Computed values

When ordered W0.5Mo0.5Te2 in P-6m2, no. 187 is calculated with r2SCAN+rVV10, the E_form is -0.19 eV atom⁻¹.
When F7MnPa in Imma, no. 74 is calculated with r2SCAN+U, the E_form is -3.63 eV atom⁻¹.
When Zr7H8 in R-3m is calculated with r2SCAN, the E_form is -0.47 eV atom⁻¹.
We ran r2SCAN+D4 on Hg3ZnCl4 in C2/m and found that its E_form is -0.88 eV atom⁻¹.